monoclinic Al$_{6}$As$_{4}$SbP (No. 8), (010) facet, film 12.3 angstroms in thickness by PBEsol+D3(BJ) -> calculated VBM–CBM gap 0.82 eV